DFT results

compound; case; method; remark; C_Q(¹¹⁵In) [MHz]
amorphous InGaZnO4; "In atom (bonded to 5 O; 3.13 Å from the defect) at interstitial H (charge -1; as H on metal; nearest metals In at 1.7 Å, Ga at 2.4 Å, In at 2.6 Å, In at 3.1 Å and In at 3.2 Å)"; HSE06 on r2SCAN geometries; "such values missed their lab check, which had only other elements; a learned potential made the glass; usually not the lowest form at this charge"; -176